Computed values

1. InGaZnO4 (space group No. 10), missing In atom complexed with antisite Ga on the Zn sublattice, Ga and Zn ordered in rows, charge -1, spin 1/2, on the In site with 6 O at a mean 2.19 Å, about Cs symmetry, nucleus: O with 1 Zn at 2.02 Å and 2 In at 2.22 to 2.23 Å, with the most spin: DD-PBE0 on HSE06 geometries isotropic ¹⁷O hyperfine constant A_iso -50.6 MHz, ¹⁷O dipolar hyperfine coupling T (A∥ = a_iso + 2T) -133 MHz, e²qQ/h for ¹⁷O -14.6 MHz, net unpaired spin inside the atomic Voronoi polyhedron 0.927 electrons
2. Ru(Me-amd)2(CO)2 adsorbed on Ru(10-15), Me-amd: N,N'-dimethylacetamidinate: detailed balance with unit sticking on RPBE//rev-vdW-DF2 (remark: the same calculation in rev-vdW-DF2 missed its lab check on binding energies; some starts fell apart, so it may be short-lived) log10 k_des(200 °C) in s⁻¹ 5.2, log10 k_des(300 °C) in s⁻¹ 8.7, log10 k_des(400 °C) in s⁻¹ 11.1
3. amorphous SiO2 with 4.1 OH/nm², band of the Si-O stretch of OH bonded to Si (mixed with the motion of the slab's own bonds; the lower in wavenumber of 2 such; one mode per cell) at the reacting site after the step O-H* + SiMe2(NMe2)2 → O-SiMe(NMe2)2* + CH4, 1.5 nm² cell: r2SCAN+rVV10 (remark: such values missed their lab check in r2SCAN+rVV10; one small patch, and a learned potential made the glass; the product may have lower forms) harmonic vibrational wavenumber ν̃ 931 cm⁻¹, harmonic vibrational frequency upon H-to-D isotopic substitution 935 cm⁻¹
4. elementary step CHNH* + * → HCN* + H* on Mo(321): rev-vdW-DF2 stretched N-H bond length in the TS geometry (bond breaking) 1.31 Å, magnitude of the TS imaginary frequency with the slab atoms held fixed 1255 cm⁻¹, transition-state net Bader charge of the adsorbate -1.34 e, ΔE_ZPE‡ for the forward reaction -0.22 eV